{"formula": "first transition state in the aqueous cleavage of the B-O bond of [B(OH)3-OSiH3]⁻ (a cluster model of borosilicate glass) by HF", "case": "3 further explicit waters, etchant at 1 mol/L, dissociative path; at this point: B-O breaks", "xc": "ωB97M-V/SMD//B3LYP-D4", "Wiberg bond index (WBI) for the B-O bond to the departing group": 0.35, "IAO-derived charge of the boron center [e]": 0.91, "IAO charge on the leaving O [e]": -0.84}
{"formula": "first transition state in the aqueous cleavage of the B-O bond of B(OH)2-OSi(OH)3 (a cluster model of borosilicate glass) by H3PO4", "case": "4 further explicit waters, etchant at 1 mol/L, associative path; at this point: B-O forms", "xc": "ωB97M-V/SMD//B3LYP-D4", "Wiberg bond index (WBI) for the B-O bond to the departing group": 0.90, "IAO-derived charge of the boron center [e]": 0.92, "IAO charge on the leaving O [e]": -0.88, "B-O Wiberg bond order (forming bond)": 0.28}
{"formula": "first intermediate in the aqueous cleavage of the B-O bond of B(OH)2-OSi(OH)3 (a cluster model of borosilicate glass) by HF", "case": "2 further explicit waters, etchant at 1 mol/L, associative path; at this point: adduct", "xc": "ωB97M-V/SMD//B3LYP-D4", "Wiberg bond index (WBI) for the B-O bond to the departing group": 0.77, "IAO-derived charge of the boron center [e]": 0.96, "IAO charge on the leaving O [e]": -0.91, "B-F Wiberg bond order (new bond)": 0.70}
{"formula": "second intermediate in the aqueous cleavage of the B-O bond of BF2-OSi(OH)3 (a cluster model of borosilicate glass) by HF with H3PO4", "case": "3 further explicit waters, etchant at 1 mol/L, its parts already together, associative path; at this point: adduct", "xc": "ωB97M-V/SMD//B3LYP-D4", "Wiberg bond index (WBI) for the B-O bond to the departing group": 0.63, "IAO-derived charge of the boron center [e]": 1.09, "IAO charge on the leaving O [e]": -0.78}